First-principles data

| formula | case | functional | remark | EA [eV] |
|---|---|---|---|---|
| ordered Sn0.5Ge0.5Sb2Te4 | free-standing 2D crystal, +2% in-plane biaxial strain | LDA | - | 4.68 |
| aluminum nitride | free-standing 2D crystal, +1.6% in-plane biaxial strain | PBE | - | 2.58 |
| zirconium disulfide | free-standing 2D crystal, +1% uniaxial strain along the shortest lattice vector | r2SCAN | - | 5.21 |
| ordered Sn0.5Ge0.5S0.5Se0.5 | free-standing 2D crystal | PBE | doubtful | 3.76 |
| WMoTe4 | sheet, -1.6% biaxial strain in its plane | r2SCAN | - | 3.63 |
| Sn3PbO4 | free-standing 2D crystal, -0.8% in-plane uniaxial strain perpendicular to the shortest lattice vector | PBE | doubtful | 2.60 |
| ordered Sb2Se2.5S0.5 | free-standing 2D crystal, -0.8% in-plane uniaxial strain perpendicular to the shortest lattice vector | r2SCAN | - | 4.59 |
| KI | sheet, on the lattice of TlI | LDA | - | 1.28 |
| tungsten disulfide | free-standing 2D crystal, +1.5% in-plane biaxial strain | revPBE | - | 4.02 |
| Al2BN3 | free-standing 2D crystal, +2% in-plane biaxial strain | PBE+D3 | - | 1.85 |
| gallium telluride | free-standing 2D crystal | SCAN | - | 3.76 |
| ordered SnS0.5Se0.5 | free-standing 2D crystal | HSE03 | - | 3.18 |